Simulation summary

- orthorhombic Al$_2$GaP$_2$As (Imm2), (010) surface plane, slab thickness = 7.8 Å: PBEsol electron affinity (EA) 4.37 eV
- double perovskite MgLa$_2$ZrO$_6$, (010) surface plane, slab thickness = 5.8 Å: r2SCAN electron affinity (EA) 1.68 eV
- ZrGeO4 (I41/a), (101) surface, 8.8 Å film: PBEsol electron affinity (EA) 2.84 eV
- Tl$_5$BiTe$_4$, thin (110)-oriented layer, ca. 9 Å thick, in the ordered crystal's own setting, outermost Tl sites occupied by Ag: PBEsol electron affinity (EA) 3.85 eV
- rhombohedral PbHfO$_3$ (R$\bar{3}$), (11$\bar{2}$0) surface plane, slab thickness = 5.6 Å: HSE06 electron affinity (EA) 2.07 eV
- tetragonal InGaTe$_2$ (I4/mcm), (101) surface plane, slab thickness = 5.2 Å: LDA electron affinity (EA) 4.33 eV
- Ag3PSe4 (Pmn21), (100) surface, 11.8 Å film: LDA electron affinity (EA) 4.67 eV
- monoclinic In$_2$Al$_3$N$_5$ (C2), (100) surface plane, slab thickness = 14.6 Å: N12 electron affinity (EA) 3.17 eV
- Sr3BeN2O (P4/mmm), (110) surface, 7.9 Å film: BEEF-vdW electron affinity (EA) 2.41 eV
- Mg2CdZnS4 (Cm), (010) surface, 9.9 Å film: HSEsol electron affinity (EA) 3.32 eV
- ZrTi$_2$SnSe$_8$, neutral vacant Ti site in a sheet, supercell of 24 atoms: r2SCAN electron affinity (EA) 5.54 eV
- Cd5S3SeTe (Imm2), (100) surface, 6.4 Å film: HSE06 electron affinity (EA) 3.81 eV
- orthorhombic CdHg$_2$S$_3$ (Imm2), (100) surface plane, slab thickness = 6.2 Å: PBEsol electron affinity (EA) 4.50 eV
- monoclinic Rb$_4$Au$_2$O (C2/m), (010) surface plane, slab thickness = 8.7 Å: r2SCAN electron affinity (EA) 1.34 eV
- PbZrF6 (Cmme), (110) surface, 12.5 Å film: HSE06 electron affinity (EA) 2.76 eV
- pyroxene-type BiGaO$_3$, (001) surface plane, slab thickness = 14.9 Å: vdW-DF electron affinity (EA) 2.73 eV